DFT results

Compound	System	Functional	Distance between the central Si and the leaving As [Å]	Magnitude of the unstable-mode frequency [cm^-1]	Si···F distance for the bond being formed [Å]	Attack angle relative to the bond to the leaving group [deg]
first transition state in the aqueous oxidation of the Si-As bond of SiH2(OH)-AsH2 (a cluster model of arsenic-doped silicon) by H2O2 with F⁻	3 further explicit waters, etchant at 1 mol/L, its parts already together, multistep oxidation; at this point: Si-F forms	B3LYP-D4/C-PCM	2.377	96	2.269	80